Simulation summary

oxidation of the Si-Si bond of cluster-model SiGe, Si(OH)3-Si(GeH3)3, by peracetic acid (PAA) in water, 1 M etchant, +3 explicit H2O, multi-step oxidation; PBE0-D3(BJ)/SMD//B3LYP-D4 (remark: this method missed its lab check; in ωB97M-V/SMD it lies below a neighboring minimum, so is no barrier from that side); G(TS2) − G(separated reactants) for H transfer at 25 °C: 49.2 kJ/mol
Si-O bond breaking by acid hydrolysis (H3O⁺, aqueous) in the Si(OH)2F-OSi(OH)3 cluster model of SiO2, plus 4 explicit H2O, etchant conc. 1 M, proceeding associatively; PBE0-D3(BJ)/SMD//B3LYP-D4 (remark: this method missed its lab check; in ωB97M-V/SMD it lies below a neighboring minimum, so is no barrier from that side; probably too high, as the hydronium must stay beside the bond); G(TS2) − G(separated reactants) for H transfer at 25 °C: 47.9 kJ/mol
breaking of the silicon-silicon bond in SiF3-SiH2SiH3 (a molecular model of silicon) by the OH⁻ ion in water, plus 3 explicit H2O, etchant conc. 1 M, proceeding associatively; LC-ωPBE-D3(BJ)/SMD//B3LYP-D4 (remark: this method missed its lab check; in ωB97M-V/SMD it lies below a neighboring minimum, so is no barrier from that side); TS2 free energy vs. free reactants (2 H transfers, 25 °C): 14.6 kJ/mol
aqueous-phase oxidation of Ge(OH)F2-SiH3 (a cluster representing SiGe) at the Ge-Si bond by the HO2⁻ ion, 1 M etchant, +3 explicit H2O, multi-step oxidation; r2SCAN-D4/SMD//B3LYP-D4 (remark: this method missed its lab check; no saddle was found, so a constrained structure stands in for it); Gibbs energy of the second transition state relative to the separated reactants (Si-O forms, Ge-Si breaks and Ge-O breaks, 25 °C): 3.8 kJ/mol
cleavage of the Hf–O bond of HfF3–OSi(OH)3, a molecular model of hafnium silicate, by H2O2 in aqueous solution with retention of the O–O linkage, 3 additional explicit water molecules, 1 M etchant, pathway in which the metal first binds the incoming group; LC-ωPBE-D3(BJ)/SMD//B3LYP-D4 (remark: this method missed its lab check; includes the metal's uptake of water; the metal may hold too few waters; forms with a further bridge, which can be much lower, were left out); TS2 free energy vs. free reactants (2 H transfers, 25 °C): -36.0 kJ/mol; free energy at 25 °C of the third activated complex (cleavage of the Hf-O bond) with the separated reactants taken as zero: -27.5 kJ/mol
the aqueous cleavage of the Si-Br bond of SiH3-Br by HF, 3 further explicit waters, etchant at 1 mol/L, associative path; LC-ωPBE-D3(BJ)/SMD//B3LYP-D4 (remark: this method missed its lab check; no saddle was found, so a constrained structure stands in for it); Gibbs energy of the Si–Br cleavage transition state (TS2) at 25 °C measured from the reactants at infinite separation: -0.6 kJ/mol
the aqueous cleavage of the Sn-O bond of Sn(OH)3-OSn(OH)3 (a cluster model of SnO2) by H3PO4, 2 further explicit waters, etchant at 1 mol/L, a path on which the metal first binds the new group; PBE0-D3(BJ)/SMD//B3LYP-D4 (remark: this method missed its lab check; no saddle was found, so a constrained structure stands in for it; includes the metal's uptake of water; the metal may hold too few waters; forms with a further bridge, which can be much lower, were left out); ΔG_TS2 relative to the free reactants (Sn-O bond forming, T = 25 °C): -87.1 kJ/mol; free energy at 25 °C of the third activated complex (cleavage of the Sn-O bond) with the separated reactants taken as zero: -55.8 kJ/mol
SiH-Si + NH2O⁻ reaction in water (Si–Si cleavage, (111)-like corner of the H-capped Si10 cage), plus 3 explicit H2O, etchant conc. 1 M, proceeding associatively; LC-ωPBE-D3(BJ)/SMD//B3LYP-D4 (remark: this method missed its lab check; no saddle was found, so a constrained structure stands in for it); ΔG_TS2 (Si-Si breaking, T = 25 °C, relative to the free reactants): 68.6 kJ/mol